First-principles data

At the r2SCAN level, Ca1 Pd3 Sn1 in No. 63 shows a L* (CIELAB colour) of 80, a CIELAB a* (+ red, − green) of 2, a CIELAB b* (+ yellow, − blue) of 8 and a chroma (C*_ab) of 8. At the r2SCAN level, Cr4RhPd in F-43m shows a L* (CIELAB colour) of 81, a CIELAB a* (+ red, − green) of 0.00, a CIELAB b* (+ yellow, − blue) of 1 and a chroma (C*_ab) of 1. At the r2SCAN level, Sr2Pd4Sb3P in P-4m2 shows a L* (CIELAB colour) of 78, a CIELAB a* (+ red, − green) of 0.00, a CIELAB b* (+ yellow, − blue) of 32 and a chroma (C*_ab) of 32. At the r2SCAN level, Ga2 Pt1 Ti1 in No. 63 shows a L* (CIELAB colour) of 78, a CIELAB a* (+ red, − green) of -1, a CIELAB b* (+ yellow, − blue) of 2 and a chroma (C*_ab) of 2.